| Compound | Space group | System | Theory | Remark | Result |
|---|---|---|---|---|---|
| wolframite-type MgWO4 | P2/c | +1.6% biaxial strain in the (100) plane, other dimensions held | r²SCAN | - | strain energy Es 5.590 meV per atom; mean in-plane stress σ∥ (positive = tensile) 5.440 GPa |
| orthorhombic barium plumbate | - | uniaxially strained by -1% along [100] | r²SCAN | - | strain energy Es 0.950 meV per atom; σ (uniaxial, tension positive) -1.685 GPa |
| W3Mo5N8 | C2/m | +2% uniaxial strain along [001] | PET-OMat-S (machine-learned potential) | - | strain energy Es 5.556 meV per atom; σ (uniaxial, tension positive) 8.436 GPa |
| rutile stannic oxide | - | +2% (001) biaxial strain | PBEsol | - | strain energy Es 7.885 meV per atom; mean in-plane stress σ∥ (positive = tensile) 5.343 GPa |
| Ga3AlN4 | Pmc21 | -3% uniaxial strain along [100] | PET-OMAD-S (machine-learned potential) | - | strain energy Es 9.233 meV per atom; σ (uniaxial, tension positive) -8.857 GPa |
| GaIn4Sb5 | No. 44 | strained +3.6% in shear between [010] and [100] | r²SCAN | - | strain energy Es 2.197 meV per atom; tangential stress 0.582 GPa |
| Zn2GeSiN4 | No. 7 | +3% (010) biaxial strain | PET-MAD-S 1.6 (machine-learned potential) | - | strain energy Es 23.04 meV per atom; mean in-plane stress σ∥ (positive = tensile) 11.06 GPa |
| TiPbN2 | No. 129 | -1.2% (100) biaxial strain | r²SCAN | - | strain energy Es 2.603 meV per atom; mean in-plane stress σ∥ (positive = tensile) -2.228 GPa |
| SnTiSr2O6 | No. 225 | +2% (001) biaxial strain | PBEsol | - | strain energy Es 10.10 meV per atom; mean in-plane stress σ∥ (positive = tensile) 6.432 GPa |
| WS2 | - | sheet, -2% biaxial strain in its plane | PBEsol | - | strain energy Es 14.37 meV per atom; average in-plane stress (tensile positive) -4.044 N/m |
| Lu2Y2La2O9 | No. 156 | uniaxially strained by +1.2% along [0001] | r²SCAN | - | strain energy Es 0.774 meV per atom; σ (uniaxial, tension positive) 1.437 GPa |
| HfAsI | No. 156 | +2% (0001) biaxial strain | PET-OMAD-S+D3(BJ) (machine-learned potential) | - | strain energy Es 6.673 meV per atom; mean in-plane stress σ∥ (positive = tensile) 2.040 GPa |
| ZnMgSe2 | No. 156 | +1.6% biaxial strain parallel to (0001), zero out-of-plane strain | vdW-DF-cx | - | strain energy Es 4.978 meV per atom; mean in-plane stress σ∥ (positive = tensile) 1.804 GPa |
| MnP-type nickel monosilicide | - | -3% biaxial strain parallel to (001), zero out-of-plane strain | PBE | doubtful | strain energy Es 30.77 meV per atom |
| Sn3Se4S2 | - | two-dimensional (2D) nanosheet, +1% in-plane uniaxial strain perpendicular to the shortest lattice vector | PET-OMat-S (machine-learned potential) | - | strain energy Es 0.751 meV per atom; uniaxial stress (tension positive) 0.543 N/m |
| Sn2Ge5Si | No. 121 | +2% biaxial strain parallel to (001), zero out-of-plane strain | PET-OMAD-S (machine-learned potential) | - | strain energy Es 7.819 meV per atom; mean in-plane stress σ∥ (positive = tensile) 2.370 GPa |
| SiGe5N8 | Pm | -0.75% biaxial strain in the (010) plane | PET-OMat-S (machine-learned potential) | - | strain energy Es 1.801 meV per atom; mean in-plane stress σ∥ (positive = tensile) -3.130 GPa |
| HfZrSn2Se8 | C2 | -1% biaxial strain in the (010) plane | PET-MAD-S 1.6+D3(BJ) (machine-learned potential) | - | strain energy Es 0.221 meV per atom; mean in-plane stress σ∥ (positive = tensile) -0.111 GPa |
| HfTi3Si4 | Pm | -2.4% uniaxial strain along [001] | MACE-MPA-0 (machine-learned potential) | - | strain energy Es 3.985 meV per atom; σ (uniaxial, tension positive) -3.466 GPa |
| In2GaSe2S | - | sheet, -1.5% uniaxial strain along a shortest lattice vector | CHGNet 0.3.0 (machine-learned potential) | - | strain energy Es 0.395 meV per atom; uniaxial stress (tension positive) -0.259 N/m |
| Ta2WCN2 | Amm2 | -1.5% uniaxial strain along [010] | PET-OMAD-S (machine-learned potential) | - | strain energy Es 3.209 meV per atom; σ (uniaxial, tension positive) -6.148 GPa |
| Al2PAs | R3m | -1.2% biaxial strain in the (0001) plane | GFN1-xTB (tight binding) | - | strain energy Es 2.941 meV per atom; mean in-plane stress σ∥ (positive = tensile) -1.861 GPa |
| chalcopyrite copper gallium selenide | - | +2.4% biaxial strain parallel to (001), zero out-of-plane strain | PBEsol | - | strain energy Es 11.08 meV per atom; mean in-plane stress σ∥ (positive = tensile) 3.297 GPa |
| 3R-gallium(II) selenide | - | +3% (0001) biaxial strain | PBE+D3(BJ) | - | strain energy Es 13.47 meV per atom; mean in-plane stress σ∥ (positive = tensile) 2.909 GPa |